TaVO4 (I4_1md, no. 109)
functional: r2SCAN+U
bulk modulus: 231 GPa

La2Ni3AgAs4 (P-4m2, no. 115)
functional: r²SCAN
bulk modulus: 112 GPa

C6H10Cl2N2O (P-1)
functional: r2SCAN+rVV10
bulk modulus: 18 GPa

Nb2Au (P4/nmm, no. 129)
functional: r²SCAN
bulk modulus: 187 GPa

CaMgNi2In4 (Amm2, no. 38)
functional: r²SCAN
bulk modulus: 72 GPa

NaAgMnTe2 (P3m1, no. 156)
functional: r2SCAN+rVV10
bulk modulus: 32 GPa

C10H12O4N2 (P-1, no. 2)
functional: r2SCAN+rVV10
bulk modulus: 22 GPa

Hf2Fe2CoRhAl2 (P-4m2, no. 115)
functional: r²SCAN
bulk modulus: 196 GPa

Sc3AsSe2 (Immm)
functional: r²SCAN
bulk modulus: 87 GPa

MnRuRhAl (F-43m, no. 216)
functional: r²SCAN
bulk modulus: 208 GPa

Hf3PdAu2Al3 (P-62m, no. 189)
functional: r²SCAN
bulk modulus: 156 GPa

melilite-type Na2LiBe2F7
functional: r²SCAN
bulk modulus: 42 GPa

VFeRhIr (I-4m2, no. 119)
functional: r²SCAN
bulk modulus: 242 GPa

WFe2Rh5 (I4/mmm, no. 139)
functional: r²SCAN
bulk modulus: 255 GPa

MgRu2Si (Fm-3m, no. 225)
functional: r²SCAN
bulk modulus: 212 GPa

BaMn2Sb2 (I4/mmm)
functional: r2SCAN+rVV10
bulk modulus: 42 GPa